Computed values

[a mean-field microkinetic model on RPBE//rev-vdW-DF2 (worse than guessing on published processes)] three-step thermal ALD of ZrAl₃ (ZrBr₄ pulse, then Al(CH₃)₂Cl pulse, then H₂ pulse) on Al-terminated D023-ZrAl₃(110), doses: 10 Pa for 2 s then 100 Pa for 10 s then 100 Pa for 10 s, with 5 s purges (remark: this model missed its lab check; saturation is unsure, as dense layers rebuild the surface; no growth of ZrAl3, with solid ZrC favoured; that may be false, as this functional puts deposition too far uphill): net Al growth per cycle at 200 °C = -0.0083 atoms/nm², net Zr growth per cycle at 200 °C = 0.00 atoms/nm²
[a mean-field microkinetic model on RPBE//rev-vdW-DF2 (worse than guessing on published processes)] thermal ALD recipe for NiAl that doses Ni(Me-amd)2 and then Al(C₂H₅)₃ onto the Al-terminated NiAl(100) substrate, doses: 10 Pa for 2 s then 100 Pa for 10 s, with 5 s purges, Me-amd: N,N'-dimethylacetamidinate (remark: this model missed its lab check; growth from the precursor alone may be false; the precursor already loosens a ligand as it lands; the model has no sink for the precursor's carbon, so any that stays limits growth; unlimited, CVD-like growth from an endless supply of gas, off the film's composition): net Al growth per cycle at 400 °C = 320 atoms/nm², net Ni growth per cycle at 400 °C = 3600 atoms/nm²